Within GGA-PBEsol, Al replacing Si at the Σ3 (112)[11̄0] symmetrical tilt grain boundary in C1 CoSi₂ (1 solute atom per 1.04 nm²) (remark: not checked against measurements) is found to have an E_seg,min (from a substitutional site in bulk CoSi₂, negative if bound) of -0.49 eV.